DFT results

Task: estimate the r²SCAN result for Co4CuC4 (P-3m1) (remark: the magnetic order is undecided).
Answer: max. atomic moment 0.75 μB, saturation magnetisation μ_0M_s 0.00 T, spin polarization ratio at the Fermi energy (absolute value) 0.00 % and E(lowest non-FM order) − E(FM) -1 meV per magnetic atom

Q: What does r²SCAN give for Li₂Y₂FeS₅ (No. 156) (remark: the magnetic order is undecided)?
A: The net magnetic moment μ is 0.0 μ_B/atom.

Q: What does r2SCAN+U give for NaCuMnGeO₄ (No. 13)?
A: The average volume per atom is 11 Å³/atom.

Q: What does HSE give for lithium barium orthosilicate (Li₂BaSiO₄) (No. 185)?
A: The theoretical bandgap energy is 6.3 eV.